According to DFT (PBEsol), AlGa3N4 (space group P3m1) (-1.5% uniaxial strain along [11-20]) has a lowest optical-branch frequency at the BZ center (negative for an imaginary mode) of 104.7 cm^-1.

At the MACE-MPA-0 (machine-learned potential) level, Sr$_{3}$GeTe (space group P3m1) shows a lowest optical-branch frequency at the BZ center (negative for an imaginary mode) of 50.59 cm^-1.

At the GFN1-xTB (tight binding) level, Ag$_{2}$I$_{3}$ (space group R-3c) shows a lowest optical-branch frequency at the BZ center (negative for an imaginary mode) of -47.32 cm^-1.

According to GFN1-xTB (tight binding), zinc-blende GaN (space group F-43m) (+2.4% biaxial strain in the (110) plane) has a lowest optical-branch frequency at the BZ center (negative for an imaginary mode) of 378.2 cm^-1.

At the r2SCAN meta-GGA level, MgSnN2 (space group R3m) (on the lattice of MgGeN2) shows a lowest optical-branch frequency at the BZ center (negative for an imaginary mode) of 82.79 cm^-1.

According to DFT (PBEsol), GaBAs$_{2}$ (space group P-4m2) has a lowest optical-branch frequency at the BZ center (negative for an imaginary mode) of 108.9 cm^-1.

According to PET-OMat-S+D3(BJ) (machine-learned potential), a two-dimensional crystal of MoWTe$_{4}$ has a lowest optical-branch frequency at the BZ center (negative for an imaginary mode) of 73.53 cm^-1.

According to r2SCAN meta-GGA, Al$_{3}$Pt$_{2}$ (space group P-3m1) has a lowest optical-branch frequency at the BZ center (negative for an imaginary mode) of 112.5 cm^-1.

According to DFT (PBEsol), In$_{2}$PAs (space group P-4m2) has a lowest optical-branch frequency at the BZ center (negative for an imaginary mode) of 58.48 cm^-1.

According to r2SCAN meta-GGA, Au$_{2}$Ti (space group I4/mmm) has a lowest optical-branch frequency at the BZ center (negative for an imaginary mode) of 116.0 cm^-1.

According to DFT (PBE), InGaAlSb3 (space group P3m1) has a lowest optical-branch frequency at the BZ center (negative for an imaginary mode) of 35.48 cm^-1.

According to MACE-MPA-0 (machine-learned potential), InAuAgPd$_{3}$ (space group P3m1) has a lowest optical-branch frequency at the BZ center (negative for an imaginary mode) of 61.82 cm^-1.

At the PET-OMat-S (machine-learned potential) level, HfTiN (space group Pm) shows a lowest optical-branch frequency at the BZ center (negative for an imaginary mode) of 81.28 cm^-1.

According to DFT (PBE), AlYO$_{3}$ (space group I4/mcm) has a lowest optical-branch frequency at the BZ center (negative for an imaginary mode) of -180.7 cm^-1.

According to DFT (PBEsol), Y$_{3}$Ga$_{2}$ScN$_{6}$ (space group C2/m) has a lowest optical-branch frequency at the BZ center (negative for an imaginary mode) of 62.11 cm^-1.

According to DFT (PBE), TiSiO4 (space group Cmmm) (+1% biaxial strain in the (001) plane, other dimensions held) has a lowest optical-branch frequency at the BZ center (negative for an imaginary mode) of -91.18 cm^-1.

At the MEAM (force field) level, epsilon-Fe (biaxially strained by +1.5% in the (0001) plane, cell otherwise fixed) shows a lowest optical-branch frequency at the BZ center (negative for an imaginary mode) of 126.3 cm^-1.

At the PET-OMat-S (machine-learned potential) level, Nb$_{3}$TaAs$_{2}$P$_{2}$ (space group Cm) shows a lowest optical-branch frequency at the BZ center (negative for an imaginary mode) of 121.2 cm^-1.

According to GFN1-xTB (tight binding), Sn2Ge5Si5 (space group P1) has a lowest optical-branch frequency at the BZ center (negative for an imaginary mode) of 29.98 cm^-1.

At the DFT (PBEsol) level, CdCs$_{2}$Se$_{2}$O$_{6}$ (space group R-3m) shows a lowest optical-branch frequency at the BZ center (negative for an imaginary mode) of 62.85 cm^-1, an average high-frequency dielectric constant of 3.442, a long-wavelength refractive index n$_{∞}$ averaged over polarisation directions of 1.855 and a refractive index difference n$_{e}$ − n$_{o}$ of -0.161.

At the PET-OMat-S (machine-learned potential) level, SnMn$_{2}$BaO$_{6}$ (space group P4/mmm) shows a lowest optical-branch frequency at the BZ center (negative for an imaginary mode) of -162.8 cm^-1.

At the PET-MAD-S 1.6 (machine-learned potential) level, Al$_{4}$CuZr (space group Cmme) shows a lowest optical-branch frequency at the BZ center (negative for an imaginary mode) of 43.36 cm^-1.

According to DFT (PBE), SnGeO$_{4}$ (space group Cmmm) (under uniaxial strain of +1.5% in the [010] direction) has a lowest optical-branch frequency at the BZ center (negative for an imaginary mode) of 122.2 cm^-1.

At the DFT (PBE) level, a sheet of BiSbSe2Te shows a lowest optical-branch frequency at the BZ center (negative for an imaginary mode) of 43.51 cm^-1.